DFT results

film of Pt(111) on Ti-terminated Ti2AlN(0001) / r2SCAN+rVV10 (remark: this method failed its lab check) / W_sep: 6.32 J m⁻² / contact angle: 0 °
ZrSi(010) covered by Ir3Ge7(100) / r2SCAN+rVV10 / W_sep: 2.17 J m⁻² / minimum interfacial distance: 2.39 Å / contact potential difference: 0.11 eV
RuAl(111) covered by Ni2Si(101) / r2SCAN+rVV10 / W_sep: 4.92 J m⁻² / minimum interfacial distance: 2.33 Å / contact potential difference: 0.37 eV
SrZnF4(112) covered by YF3(101) / r2SCAN+rVV10 / W_sep: 0.99 J m⁻² / minimum interfacial distance: 2.09 Å / interfacial dipole energy: 0.65 eV
film of NiAl(110) on SnO2(100) / r2SCAN+rVV10 (remark: the interface didn't stay intact; this method failed its lab check) / W_sep: 2.11 J m⁻² / W_adh (upper limit 2 × metal surface energy): 2.11 J m⁻² / contact angle: 87 °
hexagonal GaN(10-10) covered by bcc W(100) / r2SCAN+rVV10 (remark: this method failed a lab check: work of separation) / W_sep: 3.44 J m⁻²
AlP(100) covered by NdMg2(100) / r2SCAN+rVV10 (remark: this method failed a lab check: work of separation) / W_sep: 2.38 J m⁻²
Pnma GeSe(100) on P63/mmc K3Sb(0001) / r2SCAN+rVV10 / W_sep: 0.38 J m⁻² / minimum interfacial distance: 3.23 Å / interfacial dipole energy: 1.59 eV
film of Sn(100) on S-terminated Ti2SC(0001) / r2SCAN+rVV10 / W_sep: 1.05 J m⁻² / W_adh (upper limit 2 × metal surface energy): 1.05 J m⁻² / contact angle: 39 ° / separation between the metal and substrate slabs: 2.64 Å
Cu2S(101) covered by TiAlN2(001) [rock salt (100)] / r2SCAN+rVV10 (remark: this method failed a lab check: work of separation) / W_sep: 1.93 J m⁻²
PbTe(100) covered by MoC(10-10) / r2SCAN+rVV10 (remark: this method failed a lab check: work of separation) / W_sep: 1.17 J m⁻²
PtSn2(111) covered by WB2(0001) / r2SCAN+rVV10 / W_sep: 2.60 J m⁻² / minimum interfacial distance: 2.66 Å / contact potential difference: 0.59 eV